Calculated properties

rhombohedral scandia (Sc2O3) (space group #167), +2% [0001] uniaxial strain, lateral dimensions fixed by DFT-PBEsol → energy relative to the unstrained cell 3.265 meV/atom, uniaxial stress, positive in tension 4.968 GPa
CoMnP (space group P-62m), +1.5% uniaxial strain along [1-100], other dimensions held by MACE-MPA-0 (machine-learned potential) → energy relative to the unstrained cell 2.136 meV/atom, uniaxial stress, positive in tension 4.036 GPa
HfZrO4 (space group P-4m2), +1.2% shear strain between [001] and [110] by DFT-PBEsol → energy relative to the unstrained cell 0.153 meV/atom, shear stress 0.357 GPa
tetragonal ordered CdTe0.5Se0.5 (space group #115), biaxial ε_∥ = -3.6%, (110) plane by Stillinger-Weber (force field) → energy relative to the unstrained cell 20.28 meV/atom, mean in-plane stress, positive in tension -3.042 GPa